Computed values

Crystal & Space group & Case & Theory & Remark & Result \\
\hline
IrY$_2$Se$_5$ & P2$_1$/m & - & r2SCAN+rVV10 & - & density 7.06 g/cm³; ΔE vs. competing phases 133 meV/atom; E$_{coh}$ 5.12 eV/atom; density of states at the Fermi level 0.36 per eV per atom \\
PtGeS$_3$ & Pnma & - & vdW-DF-cx & - & volume per atom 19.0 A^3/atom \\
HfSc$_2$N & C222$_1$ & - & DFT-r2SCAN & the magnetic order is undecided & magnetic moment per atom 0.38 Bohr magnetons per atom \\
ZrMnPbO$_5$ & R$\bar{3}$ & - & r2SCAN+U+rVV10 & the magnetic order is undecided & max. atomic moment 2.64 Bohr magnetons; net magnetization 0.36 T; ferromagnetic stabilization energy relative to the lowest competing magnetic order 0.0 meV per magnetic atom \\
Mo$_3$Fe$_2$LiN$_6$(001) & Cmcm & - & DFT-PBEsol & - & specific surface energy 1.72 J m⁻² \\
YMnZr2N4 & R3m & - & DFT-r2SCAN & - & bulk modulus 191 GPa \\
Sn$_2$MgBaSe$_6$ & P$\bar{6}$2m & - & DFT-r2SCAN & - & E$_{form}$ -0.78 eV/atom \\
Co$_2$O$_5$P & C2/c & - & DFT-r2SCAN & - & E$_{form}$ -1.77 eV/atom \\
Rh$_3$HoB$_2$ & P6/mmm & - & DFT-r2SCAN & - & bulk modulus 229 GPa \\
Be$_3$Zr$_3$Si$_2$B & Fdd2 & - & DFT-r2SCAN & - & volume per atom 13.6 A^3/atom \\
Mo$_2$NiO$_7$ & Pbcn & - & r2SCAN+U+rVV10 & - & E$_{form}$ -1.71 eV/atom \\
Al$_5$Be$_{20}$Co$_4$V & I$\bar{4}$ & - & DFT-r2SCAN & - & density 3.69 g/cm³; ΔE vs. competing phases 41 meV/atom; E$_{coh}$ 4.18 eV/atom; density of states at the Fermi level 0.21 per eV per atom \\
ZrSe$_2$ & Pmmn & - & r2SCAN+rVV10 & - & volume per atom 27.0 A^3/atom \\
MnTiN2 & P3m1 & - & DFT-HSE06 & - & calculated bandgap energy 1.56 eV \\
Bi2PtO6 & Pna21 & - & r2SCAN+rVV10 & - & volume per atom 13.3 A^3/atom \\
Cs2SiAs2 & Ibam & (100) surface & DFT-r2SCAN & - & specific surface energy 0.16 J m⁻² \\
Ag$_3$Ru$_2$As$_5$ & Cmc2$_1$ & - & r2SCAN+rVV10 & - & volume per atom 17.3 A^3/atom \\
Co2B6O9ClF2(NO3) & R3 & - & r2SCAN+U+rVV10 & the magnetic order is undecided & magnetic moment per atom 0.25 Bohr magnetons per atom \\
ZrK$_2$Rb$_2$Po$_4$ & P$\bar{4}$2c & - & DFT-r2SCAN & - & E$_{form}$ -1.06 eV/atom \\
Ni$_{17}$Fe$_3$Ge$_4$(21$\bar{3}$0) & P$\bar{6}$2m & - & DFT-r2SCAN & - & specific surface energy 1.89 J m⁻² \\
BaMn2N2 & I4/mmm & - & DFT-r2SCAN & - & shear modulus G 43 GPa; modulus of elasticity 112 GPa \\
Ta$_2$SnSrO$_7$ & Ima2 & - & DFT-HSE06 & - & calculated direct band gap 1.62 eV; density 7.53 g/cm³; ΔE vs. competing phases 122 meV/atom \\
CuY$_3$As$_2$O$_2$ & R3m & - & r2SCAN+rVV10 & - & E$_{form}$ -2.30 eV/atom \\
Zn7Be7Se10S4 & Cc & - & DFT-r2SCAN & - & volume per atom 18.9 A^3/atom \\
Ba2Sm2ZnMn2TiO11 & P1 & - & r2SCANh & - & E$_{form}$ -2.92 eV/atom \\
CaPd4Si2 & P42/mnm & - & DFT-r2SCAN & - & bulk modulus 142 GPa \\
cubic GeSe(100) & - & - & DFT-PBEsol & - & specific surface energy 0.25 J m⁻² \\
V$_3$Al$_5$Be$_4$O$_{16}$ & Pmn2$_1$ & - & r2SCAN+U & - & calculated direct band gap 1.18 eV \\
Ni$_2$Zr$_5$Th & P2$_1$/m & - & DFT-r2SCAN & - & shear modulus G 31 GPa; modulus of elasticity 83 GPa \\
MoCr3C2 & P-3m1 & - & DFT-r2SCAN & - & max. atomic moment 1.70 Bohr magnetons; net magnetization 0.00 T; spin polarization ratio at the Fermi energy (absolute value) 0.00 %; ferromagnetic stabilization energy relative to the lowest competing magnetic order -74 meV per magnetic atom \\
WSnSr$_2$O$_6$ & P$\bar{3}$ & - & DFT-r2SCAN & - & magnetic moment per atom 0.00 Bohr magnetons per atom \\
Al$_3$MnN$_4$ & P3m1 & - & DFT-r2SCAN & - & calculated bandgap energy 0.00 eV \\